Calculated properties

| Compound | Symmetry | Functional | Result |
|---|---|---|---|
| orthorhombic (NH$_4$)$_2$Cd$_3$(SO$_4$)$_3$(OH)$_2$·2H$_2$O | Cmc2$_1$ | HSE06 | computed smallest direct gap 5.45 eV; bandgap calculated with spin–orbit coupling (SOC) 5.42 eV |
| KAcCr2O8 | P-3m1 | r2SCAN | computed smallest direct gap 3.18 eV; bandgap calculated with spin–orbit coupling (SOC) 3.13 eV |
| SrTiGeO5 | C2/c | r2SCAN | computed smallest direct gap 3.37 eV |
| Ba3Al2Sb4 | Pnma | HSE06 | computed smallest direct gap 1.21 eV; bandgap calculated with spin–orbit coupling (SOC) 0.86 eV; computed direct gap E$_g$,dir with spin-orbit coupling included 1.01 eV |
| monoclinic Br$_6$FeMn | C2/c | r2SCAN+U+rVV10 | computed smallest direct gap 0.51 eV |
| orthorhombic BaSn$_2$Sr$_3$ | Pmc2$_1$ | HSE06 | computed smallest direct gap 0.59 eV; bandgap calculated with spin–orbit coupling (SOC) 0.54 eV; computed direct gap E$_g$,dir with spin-orbit coupling included 0.54 eV |
| monoclinic Br$_5$FeKLi | C2/c | HSE06 | computed smallest direct gap 2.48 eV |
| rhombohedral CaISn | R$\bar{3}$m | HSE06 | computed smallest direct gap 1.35 eV; bandgap calculated with spin–orbit coupling (SOC) 0.84 eV; computed direct gap E$_g$,dir with spin-orbit coupling included 1.22 eV |
| triclinic Ag$_2$Rb$_2$S$_3$SeZr | P1 | HSE06 | computed smallest direct gap 3.30 eV; bandgap calculated with spin–orbit coupling (SOC) 2.84 eV |
| MnIn2AlS6 | C2/c | HSE06 | computed smallest direct gap 1.35 eV |
| trigonal Al$_2$O$_7$Sb$_2$Tl$_2$ | P$\bar{3}$m1 | HSE06 | computed smallest direct gap 4.12 eV; bandgap calculated with spin–orbit coupling (SOC) 4.00 eV; computed direct gap E$_g$,dir with spin-orbit coupling included 4.05 eV |
| Ba2Sr2Sb2S | I4/mmm | HSE06 | computed smallest direct gap 1.27 eV; bandgap calculated with spin–orbit coupling (SOC) 1.03 eV; computed direct gap E$_g$,dir with spin-orbit coupling included 1.07 eV |
| tetragonal BrCuIO$_2$Sr$_2$ | I4mm | HSE06 | computed smallest direct gap 2.50 eV; bandgap calculated with spin–orbit coupling (SOC) 2.50 eV |
| monoclinic Ba$_3$Ca$_2$S$_6$Sr | C2/m | r2SCAN+rVV10 | computed smallest direct gap 2.84 eV |
| C4H16In2N2S7Sb2 | C2/c | HSE06 | computed smallest direct gap 3.73 eV; bandgap calculated with spin–orbit coupling (SOC) 3.62 eV; computed direct gap E$_g$,dir with spin-orbit coupling included 3.69 eV |
| Be2Cl6KRb | C2/c | HSE06 | computed smallest direct gap 6.83 eV; bandgap calculated with spin–orbit coupling (SOC) 6.80 eV |